We ran DFT (r2SCAN) on Si on a Hf site at the (011) twin boundary of monoclinic HfO2 (substituting on the most compressed Hf site, charge 0, one solute atom per 1.13 nm²) (remark: not checked against measurements) and found that its energy change on moving the solute from a substitutional site in bulk HfO2 to the segregation site is -0.49 eV.